Simulation summary

Q: What does r2SCAN give for a single oxygen vacancy with an added NH unit near the amorphous Al2O3/amorphous InGaZnO4 heterointerface (6.4 Å from interface 1 on the amorphous InGaZnO4 side) (remark: one site in one model; a metastable level in HSE06; the glass itself may hold the carrier; the passivant doesn't stay bonded at the defect; includes a wider rearrangement of the stack; the same calculation in HSE06 missed its lab check)?
A: The Fermi level above the amorphous InGaZnO4 VBM at which charge states +4 and +3 have equal formation energy is 1.08 eV and the Fermi level above the amorphous InGaZnO4 VBM at which charge states +3 and +2 have equal formation energy is 0.97 eV.